* Cs2HfF4Cl2 (C2/m), Te-for-Cl substitution (TeCl), substituted fraction x = 1/8: TASK net spin moment of the cell 1 μB, largest spin moment on one atom 0.506 μB
* GaSi3C3N (Pm), neutral Ga monovacancy (VGa), 32-atom supercell, referenced to the pure elements: hybrid DFT (HSE06) (remark: doubtful: it includes the strain energy of another functional's geometry) defect formation energy 6.35 eV